Calculated properties

We ran ωB97X-D3(BJ) on the gas-phase oxidative addition IrH(PF3)3 + H2O → IrH2(OH)(PF3)3 and found that its entropy change from separated reactants to the transition state on the singlet potential energy surface at 298 K and 1 bar is -154.3 J/(mol K) and its ZPE(TS) − ΣZPE(isolated reactants) for the singlet path is -0.5 kJ/mol.

When a Si atom (in Cl2Si; bonded to 2 Cl, and to 2 Ge of the surface) of the adsorbed product of the step SiCl3* → SiCl2* + Cl* (earlier: Si2Cl6 dissociates at its bond to SiCl3; SiCl3 = trichlorosilyl) on pristine p(2×2)-reconstructed Ge(100) with buckled dimers (coverage 0.78 × 10¹⁴ cm⁻²) is calculated with r²SCAN ΔSCF on r²SCAN+rVV10 geometries (remark: not checked against measurements; the product may have lower forms), the ΔBE(Si 2p3/2) vs. Si bonded to 3 Cl and Si in Si₂Cl₆(g) is -3.27 eV, the Si 2p3/2 chemical shift in the initial-state approximation, referenced to silicon bonded to 3 Cl and one Si in the free Si₂Cl₆ molecule is -0.81 eV and the final-state contribution to the Si 2p3/2 core-level shift relative to Si bonded to 3 Cl and Si in gas-phase Si₂Cl₆ is -2.46 eV.

When the reaction Fe(CO)5 → Fe(CO)4* + CO (neutral ligand's displacement) on α-cristobalite SiO2(101) with 4.9 single silanols per nm² (1.63 nm² cell) is calculated with RPBE//r²SCAN+rVV10 (remark: not checked against measurements), the barrier height referenced to the adsorbed state is 1.58 eV, the transition state energy with respect to the isolated reactants is 1.87 eV, the reverse barrier from the adsorbed products is 0.14 eV and the overall activation energy, largest rise from any state to a later one, with desorption included is 1.87 eV.

When inward diffusion of N at the Si-terminated (021) face of the C49 phase of TiSi₂ (axes a < c < b, the most weakly bound atom of an adsorbed layer of 9.8 N atoms/nm² (8 per cell), with the others left on the surface, from its most stable site on the surface to that up to 2.37 Å deep) is calculated with rev-vdW-DF2 (remark: not checked against measurements; the real surface would probably be partly covered by its own adatoms; the layer reconstructs the surface, and other reconstructions may be lower; metastable, as a structure with one of the layer's atoms under the surface lies lower; a lower route may have been missed; the highest saddle may be that of a move along the surface; not the effective barrier, as the route passes a lower minimum that would trap the atom), the ETS − EIS without zero-point energy is 0.38 eV.

We ran G0W0@ωB97X-D3(BJ)//ωB97X-D3(BJ) on gaseous SiH(NHtBu) (name: (tert-butylamido)hydridosilicon) (remark: not checked against measurements) and found that its binding energy of occupied level 12, counted from the highest, with levels of like energy grouped is 22.6 eV, its binding energy of occupied level 13, counted from the highest, with levels of like energy grouped is 24.5 eV and its binding energy of occupied level 14, counted from the highest, with levels of like energy grouped is 27.8 eV.

We ran PBEsol + Landauer transport on Mg at the Σ5 (310)[001] symmetric tilt grain boundary in bcc W (substituting for W, 3.15 solute atoms per nm²) (remark: the same calculation in r2SCAN missed its lab check on pure metals' clean boundaries; may not be converged) and found that its ΔγGB (specific resistance change from the clean GB) is 0.49 fΩ m², its AR is 1.51 fΩ m², its mean electron reflection probability is 59.1 % and its Landauer conductance divided by cross-sectional area is 0.3900 ×10¹⁵ S/m².

We ran DFT (PBEsol) on N(B)–C(B) in h-BN (C1-symmetric configuration, charge 0, at the experimental lattice) and found that its defect bond length d_C-N (shortest) is 1.293 Å and its average distance between the defect N atom and 2 neighboring N atoms is 1.406 Å.

We ran rev-vdW-DF2 on Pt(CH2)(CH3)2Cp adsorbed on Pt(111) (remark: an adsorbate's ring lies on the surface, and has nearly left its metal; some starts fell apart, so it may be short-lived) and found that its shortest bond between an Pt atom of the adsorbate and an Pt atom of the surface is 2.59 Å, its nearest surface Pt distance from adsorbate C is 2.03 Å, its maximum Pt-C bond length within the adsorbate is 2.29 Å and its maximum C–C bond distance in the adsorbate is 1.52 Å.